Relaxed structures from a DFT study of Si3Ge (P-4m2) with Tl on 12.5% of the Ge sites (1.5×10²¹ cm⁻³); ordered alloy, periodic array of neutral dopants, at the undoped r2SCAN lattice

They can include metastable forms, forms that only their symmetry keeps from distorting, and reference structures, such as a clean host or a free molecule. Many lattices were held, and may come from another functional.

A doped cell (Ge7TlSi24), relaxed in r2SCAN on the undoped crystal's lattice:
{"group": "I-42m", "cell": {"a": 10.99, "c": 10.985}, "sites": [["Ge", "2b", 0, 0, 0.5], ["Ge", "4c", 0, 0.5, 0], ["Ge", "8i", 0.2484, 0.2484, 0.5003], ["Si", "8i", 0.1238, 0.1238, 0.6277], ["Si", "8i", 0.132, 0.132, 0.1354], ["Si", "16j", 0.0008, 0.2519, 0.2522], ["Si", "16j", 0.1234, 0.3748, 0.8736], ["Tl", "2a", 0, 0, 0]]}
